Within G0W0@ωB97X-D3(BJ)//ωB97X-D3(BJ), gaseous GaCl3(SMe2) (name: trichloro(dimethyl sulfide)gallium) (remark: not checked against measurements) is found to have a binding energy of occupied level 2 (counted from the highest, with levels of like energy grouped) of 11.1 eV, a binding energy of occupied level 3 (counted from the highest, with levels of like energy grouped) of 11.4 eV, a binding energy of occupied level 4 (counted from the highest, with levels of like energy grouped) of 11.6 eV, a binding energy of occupied level 5 (counted from the highest, with levels of like energy grouped) of 12.0 eV, a binding energy of occupied level 6 (counted from the highest, with levels of like energy grouped) of 12.8 eV and a binding energy of occupied level 7 (counted from the highest, with levels of like energy grouped) of 13.4 eV. gaseous SnI2 (name: tin diiodide) was studied in G0W0@ωB97X-D3(BJ)//ωB97X-D3(BJ) (remark: not checked against measurements), where its binding energy of occupied level 2 (counted from the highest, with levels of like energy grouped) equals 9.4 eV, its binding energy of occupied level 3 (counted from the highest, with levels of like energy grouped) equals 9.7 eV, its binding energy of occupied level 4 (counted from the highest, with levels of like energy grouped) equals 10.3 eV, its binding energy of occupied level 5 (counted from the highest, with levels of like energy grouped) equals 10.6 eV, its binding energy of occupied level 6 (counted from the highest, with levels of like energy grouped) equals 11.2 eV and its binding energy of occupied level 7 (counted from the highest, with levels of like energy grouped) equals 15.1 eV. Within G0W0@ωB97X-D3(BJ)//ωB97X-D3(BJ), gaseous SnMe(OMe) (name: methoxo(methyl)tin) (remark: not checked against measurements) is found to have a binding energy of occupied level 2 (counted from the highest, with levels of like energy grouped) of 10.1 eV, a binding energy of occupied level 3 (counted from the highest, with levels of like energy grouped) of 10.6 eV, a binding energy of occupied level 4 (counted from the highest, with levels of like energy grouped) of 12.7 eV, a binding energy of occupied level 5 (counted from the highest, with levels of like energy grouped) of 13.9 eV, a binding energy of occupied level 6 (counted from the highest, with levels of like energy grouped) of 14.8 eV and a binding energy of occupied level 7 (counted from the highest, with levels of like energy grouped) of 15.1 eV. Within G0W0@ωB97X-D3(BJ)//ωB97X-D3(BJ), gaseous [GaH3]2 (name: gallium trihydride dimer) (remark: not checked against measurements) is found to have a binding energy of occupied level 2 (counted from the highest, with levels of like energy grouped) of 11.7 eV, a binding energy of occupied level 3 (counted from the highest, with levels of like energy grouped) of 11.9 eV, a binding energy of occupied level 4 (counted from the highest, with levels of like energy grouped) of 12.0 eV, a binding energy of occupied level 5 (counted from the highest, with levels of like energy grouped) of 14.6 eV, a binding energy of occupied level 6 (counted from the highest, with levels of like energy grouped) of 18.0 eV and a binding energy of occupied level 7 (counted from the highest, with levels of like energy grouped) of 26.4 eV. gaseous GaMe(OH2) (name: aqua(methyl)gallium) was studied in G0W0@ωB97X-D3(BJ)//ωB97X-D3(BJ) (remark: not checked against measurements), where its binding energy of occupied level 2 (counted from the highest, with levels of like energy grouped) equals 11.7 eV, its binding energy of occupied level 3 (counted from the highest, with levels of like energy grouped) equals 13.2 eV, its binding energy of occupied level 4 (counted from the highest, with levels of like energy grouped) equals 13.8 eV, its binding energy of occupied level 5 (counted from the highest, with levels of like energy grouped) equals 15.8 eV, its binding energy of occupied level 6 (counted from the highest, with levels of like energy grouped) equals 19.8 eV and its binding energy of occupied level 7 (counted from the highest, with levels of like energy grouped) equals 21.3 eV. Within G0W0@ωB97X-D3(BJ)//ωB97X-D3(BJ), gaseous AlMe2(OH) (name: hydroxodimethylaluminium) (remark: not checked against measurements) is found to have a binding energy of occupied level 2 (counted from the highest, with levels of like energy grouped) of 11.7 eV, a binding energy of occupied level 3 (counted from the highest, with levels of like energy grouped) of 11.9 eV, a binding energy of occupied level 4 (counted from the highest, with levels of like energy grouped) of 13.0 eV, a binding energy of occupied level 5 (counted from the highest, with levels of like energy grouped) of 13.9 eV, a binding energy of occupied level 6 (counted from the highest, with levels of like energy grouped) of 14.1 eV and a binding energy of occupied level 7 (counted from the highest, with levels of like energy grouped) of 17.0 eV. gaseous Sn(CH2Ph)Cl3 (name: (benzyl)trichlorotin) was studied in G0W0@ωB97X-D3(BJ)//ωB97X-D3(BJ) (remark: not checked against measurements), where its binding energy of occupied level 2 (counted from the highest, with levels of like energy grouped) equals 9.5 eV, its binding energy of occupied level 3 (counted from the highest, with levels of like energy grouped) equals 11.5 eV, its binding energy of occupied level 4 (counted from the highest, with levels of like energy grouped) equals 11.8 eV, its binding energy of occupied level 5 (counted from the highest, with levels of like energy grouped) equals 12.2 eV, its binding energy of occupied level 6 (counted from the highest, with levels of like energy grouped) equals 12.6 eV and its binding energy of occupied level 7 (counted from the highest, with levels of like energy grouped) equals 12.6 eV. Within G0W0@ωB97X-D3(BJ)//ωB97X-D3(BJ), gaseous MgCl(OiPr) (name: chloro(isopropoxo)magnesium) (remark: not checked against measurements) is found to have a binding energy of occupied level 2 (counted from the highest, with levels of like energy grouped) of 11.6 eV, a binding energy of occupied level 3 (counted from the highest, with levels of like energy grouped) of 12.6 eV, a binding energy of occupied level 4 (counted from the highest, with levels of like energy grouped) of 12.8 eV, a binding energy of occupied level 5 (counted from the highest, with levels of like energy grouped) of 13.5 eV, a binding energy of occupied level 6 (counted from the highest, with levels of like energy grouped) of 13.8 eV and a binding energy of occupied level 7 (counted from the highest, with levels of like energy grouped) of 14.7 eV. gaseous SnMe3(NHMe) (name: trimethyl(methylamido)tin) was studied in G0W0@ωB97X-D3(BJ)//ωB97X-D3(BJ) (remark: not checked against measurements), where its binding energy of occupied level 2 (counted from the highest, with levels of like energy grouped) equals 10.3 eV, its binding energy of occupied level 3 (counted from the highest, with levels of like energy grouped) equals 11.2 eV, its binding energy of occupied level 4 (counted from the highest, with levels of like energy grouped) equals 13.5 eV, its binding energy of occupied level 5 (counted from the highest, with levels of like energy grouped) equals 13.8 eV, its binding energy of occupied level 6 (counted from the highest, with levels of like energy grouped) equals 14.2 eV and its binding energy of occupied level 7 (counted from the highest, with levels of like energy grouped) equals 14.4 eV. gaseous InCp3 (name: tris(cyclopentadienyl)indium) was studied in G0W0@ωB97X-D3(BJ)//ωB97X-D3(BJ) (remark: not checked against measurements), where its binding energy of occupied level 2 (counted from the highest, with levels of like energy grouped) equals 8.3 eV, its binding energy of occupied level 3 (counted from the highest, with levels of like energy grouped) equals 9.0 eV, its binding energy of occupied level 4 (counted from the highest, with levels of like energy grouped) equals 9.4 eV, its binding energy of occupied level 5 (counted from the highest, with levels of like energy grouped) equals 12.4 eV, its binding energy of occupied level 6 (counted from the highest, with levels of like energy grouped) equals 12.8 eV and its binding energy of occupied level 7 (counted from the highest, with levels of like energy grouped) equals 13.2 eV. gaseous CaO (name: calcium monoxide) was studied in G0W0@ωB97X-D3(BJ)//ωB97X-D3(BJ) (remark: not checked against measurements), where its binding energy of occupied level 2 (counted from the highest, with levels of like energy grouped) equals 6.6 eV and its binding energy of occupied level 3 (counted from the highest, with levels of like energy grouped) equals 21.9 eV. gaseous GaMe2(OtBu) (name: (tert-butoxo)dimethylgallium) was studied in G0W0@ωB97X-D3(BJ)//ωB97X-D3(BJ) (remark: not checked against measurements), where its binding energy of occupied level 2 (counted from the highest, with levels of like energy grouped) equals 9.8 eV, its binding energy of occupied level 3 (counted from the highest, with levels of like energy grouped) equals 10.3 eV, its binding energy of occupied level 4 (counted from the highest, with levels of like energy grouped) equals 12.2 eV, its binding energy of occupied level 5 (counted from the highest, with levels of like energy grouped) equals 12.2 eV, its binding energy of occupied level 6 (counted from the highest, with levels of like energy grouped) equals 13.0 eV and its binding energy of occupied level 7 (counted from the highest, with levels of like energy grouped) equals 13.7 eV. Within G0W0@ωB97X-D3(BJ)//ωB97X-D3(BJ), gaseous AlH2(NMe2) (name: (dimethylamido)dihydridoaluminium) (remark: not checked against measurements) is found to have a binding energy of occupied level 2 (counted from the highest, with levels of like energy grouped) of 11.2 eV, a binding energy of occupied level 3 (counted from the highest, with levels of like energy grouped) of 11.8 eV, a binding energy of occupied level 4 (counted from the highest, with levels of like energy grouped) of 13.2 eV, a binding energy of occupied level 5 (counted from the highest, with levels of like energy grouped) of 13.8 eV, a binding energy of occupied level 6 (counted from the highest, with levels of like energy grouped) of 14.0 eV and a binding energy of occupied level 7 (counted from the highest, with levels of like energy grouped) of 15.3 eV. gaseous SbO2(OH) (name: hydroxodioxoantimony) was studied in G0W0@ωB97X-D3(BJ)//ωB97X-D3(BJ) (remark: not checked against measurements), where its binding energy of occupied level 2 (counted from the highest, with levels of like energy grouped) equals 11.9 eV, its binding energy of occupied level 3 (counted from the highest, with levels of like energy grouped) equals 12.6 eV, its binding energy of occupied level 4 (counted from the highest, with levels of like energy grouped) equals 13.3 eV, its binding energy of occupied level 5 (counted from the highest, with levels of like energy grouped) equals 14.2 eV, its binding energy of occupied level 6 (counted from the highest, with levels of like energy grouped) equals 14.5 eV and its binding energy of occupied level 7 (counted from the highest, with levels of like energy grouped) equals 16.6 eV. gaseous ZnCl(OEt) (name: chloro(ethoxo)zinc) was studied in G0W0@ωB97X-D3(BJ)//ωB97X-D3(BJ) (remark: not checked against measurements), where its binding energy of occupied level 2 (counted from the highest, with levels of like energy grouped) equals 10.7 eV, its binding energy of occupied level 3 (counted from the highest, with levels of like energy grouped) equals 11.8 eV, its binding energy of occupied level 4 (counted from the highest, with levels of like energy grouped) equals 13.1 eV, its binding energy of occupied level 5 (counted from the highest, with levels of like energy grouped) equals 13.7 eV, its binding energy of occupied level 6 (counted from the highest, with levels of like energy grouped) equals 14.6 eV and its binding energy of occupied level 7 (counted from the highest, with levels of like energy grouped) equals 15.6 eV. Within G0W0@ωB97X-D3(BJ)//ωB97X-D3(BJ), gaseous ZnHPh (name: hydrido(phenyl)zinc) (remark: not checked against measurements) is found to have a binding energy of occupied level 2 (counted from the highest, with levels of like energy grouped) of 9.9 eV, a binding energy of occupied level 3 (counted from the highest, with levels of like energy grouped) of 11.9 eV, a binding energy of occupied level 4 (counted from the highest, with levels of like energy grouped) of 12.0 eV, a binding energy of occupied level 5 (counted from the highest, with levels of like energy grouped) of 12.4 eV, a binding energy of occupied level 6 (counted from the highest, with levels of like energy grouped) of 13.5 eV and a binding energy of occupied level 7 (counted from the highest, with levels of like energy grouped) of 14.3 eV.